DFT results

a shorted capacitor of polar (Pca21) Hf0.5Zr0.5O2 (001) on Ti-ended TiN(111) and under Ta(110) (8 cation planes thick, ordered alloy, rock-salt TiN and bcc Ta strained to fit the film, abrupt single-domain model, polarization counted from cubic fluorite, polarized toward the top interface, at the interface that the polarization points toward) was studied in r²SCAN+rVV10 (remark: not checked against measurements), where its areal density of contacts from the film's O to the electrode's Ta equals 8.8 per nm², its shortest length of contacts from the film's O to the electrode's Ta equals 2.02 Å, its mean length of contacts from the film's O to the electrode's Ta equals 2.08 Å, its areal density of contacts from the film's Zr to the electrode's Ta equals 17.7 per nm², its shortest length of contacts from the film's Zr to the electrode's Ta equals 2.92 Å and its mean length of contacts from the film's Zr to the electrode's Ta equals 3.41 Å.